Formula, Space group, Case, Theory, Calculated smallest direct gap [eV]
CsNa2BO3, Pmmn, "(100) surface, 5.9 Å film", HSE06@PBE, 3.321